MACE-MPA-0 (machine-learned potential) run on SrPbZrTiO6 [P4mm], uniaxial strain ∥ [001]: -1.5% finished: volume = 13.8 Å3/atom
PET-OMAD-S (machine-learned potential) run on AgCuGa2Se4 [I-4] finished: volume = 22.9 Å3/atom